Calculated properties

Calculations on a (010)-oriented surface of monoclinic AgCaGe₂ (space group P2₁/m, No. 11) (d_slab = 8.5 Å) with HISS (remark: doubtful: it includes the strain energy of another functional's geometry) yield a specific surface energy of 0.79 J/m².
With HSE06, we obtain for a neutral Ni vacancy in La2CoNiN (space group P4/mmm) (30-atom cell) a density of electronic states g(E) within roughly 0.4 eV on either side of the Fermi level of 0.433 states/eV per atom.
Calculations on a (112̄0)-oriented surface of rhombohedral H₆NiSr (space group R3̄m, No. 166) (d_slab = 9.3 Å) with r2SCAN+rVV10 yield an ionization energy of 5.88 eV.
With r2SCAN+D3(BJ), we obtain for the (111) surface of La6CSb2 (space group Fm-3m) (17.3 Å film) a density of electronic states g(E) within roughly 0.2 eV on either side of the Fermi level of 1.181 states/eV per atom.
Calculations on monoclinic Ag₂CdS₃SiTe (space group Cm, No. 8) with HSE06 yield a minimum nearest-neighbour distance of 2.132 Å.
With r²SCAN, we obtain for Rb3NbSe3Te (space group R3m) a unit-cell parameter a of 11.30 Å and a c-axis length of 8.227 Å.
With MACE-MPA-0 (machine-learned potential), we obtain for a neutral gallium-on-yttrium antisite (8-fold site) in hexagonal As₃Ga₃Y₁₀ (space group P6̄2m, No. 189) (32-atom supercell, elemental reference states) a defect formation energy of 0.71 eV.
Calculations on orthorhombic Ag₄AuIn (space group Cmmm, No. 65) with r2SCAN+D3(BJ)+SOC yield a theoretical energy gap of 0.00 eV.
Calculations on monoclinic C₅Nb₄W₂ (space group C2, No. 5) with SevenNet-l3i5 (machine-learned potential) yield a K_0 of 230 GPa.
With r²SCAN, we obtain for a (101̄0) thin film of Al₆FeGa₂ (about 12 Å thick, orientation given in the ordered crystal's axes, with thallium in place of the outermost aluminum) a density of electronic states g(E) within roughly 0.2 eV on either side of the Fermi level of 0.362 states/eV per atom, a DOS spin polarization near E_F of -12.35 % and a largest atomic spin magnetic moment of 1.152 μB.
Calculations on a (110)-oriented surface of tetragonal Co₂Sc₃Zn (space group P4/mmm, No. 123) (d_slab = 8.7 Å) with r²SCAN yield a density of electronic states g(E) within roughly 0.2 eV on either side of the Fermi level of 0.879 states/eV per atom.
Calculations on Li3AlGa2O6 (space group Cm) with r2SCAN+rVV10 yield a theoretical widest DOS gap near the Fermi level E_F of 1.754 eV and a theoretical HOMO-LUMO gap of 1.754 eV.